Computed values

grain-boundary diffusion of Mo along the Σ11 (113)[1-10] symmetric tilt boundary of fcc Rh by DFT-r2SCAN (remark: this method missed its lab check) => migration barrier of the pair of substitutional Mo and a vacancy on Rh sites (along [1-10]) 1.02 eV, migration barrier of the pair of substitutional Mo and a vacancy on Rh sites (along [33-2]) 1.96 eV